CoAl₃O₆ in R3, (01-12) face, spin-unpolarized; r2SCAN+U; surface energy 1.93 J/m²
La2MnN3 in Immm, (011) surface; r2SCAN+rVV10 (remark: may be polar); surface energy 1.46 J/m²
ZnIn₂TiO₆ in Pmmn, ion: O, by: vacancy, directions: 1; a search for hops corrected in HSE06 (with a learned potential, which alone relaxed some or all structures) (remark: here with no correction for the supercell's size); migration barrier for O by vacancies along the easiest path, by HSE06 1.22 eV
RbBa₂Sr₂BiCu₂O₈ in P-1; r²SCAN; net magnetic moment 0.00 μB per atom